reduced-density amorphous InGaZnO4 (ρ = 4.75 g cm⁻³), Zn atom (bonded to 4 O at 1.89 to 2.07 Å), defect-free, quenched sample 4 by HSE06 on r2SCAN geometries (remark: such values missed their lab check; a learned potential made the glass) -> quadrupole coupling C_Q of ⁶⁷Zn -21.5 MHz